Simulation summary

compound, space group, case, method, result
La3Al5O12 garnet, -, "gap: HSE06, wavelength: 589, thickness: 500", r2SCAN with independent particles and HSE06's gap, spread of the onset of absorption between polarisations 0.00 eV; absorption coefficient at 589 nm 0.00 per μm; limiting solar efficiency of a film 500 nm thick 0.0 %; electronic permittivity by independent particles 3.38; Abbe number 57.4
gamma2-Mn5Al8, R3m, -, r2SCAN, shear modulus 62 GPa; Young's modulus 150 GPa
NiGeO2, C2/m, -, r2SCAN+U, largest atomic moment 1.67 μB; magnetisation 0.00 T; lead of parallel spins over the best other order -11 meV per magnetic atom
(102) CePd2Al2 surface, P4/nmm, -, r2SCAN, work function 4.05 eV
(10-2) Li2SO4·H2O surface, P2_1, -, r2SCAN+rVV10, surface energy 0.46 J/m2
HfZr2Se6, P-3m1, -, r2SCAN, density 5.75 g/cm³; energy above competing phases 1 meV/atom; cohesive energy 5.23 eV/atom
Zn2CrN3, Cmc2_1, -, r2SCAN, formation energy -0.29 eV/atom
MgRhSb, F-43m, -, PBEsol, shear modulus 37 GPa; Young's modulus 99 GPa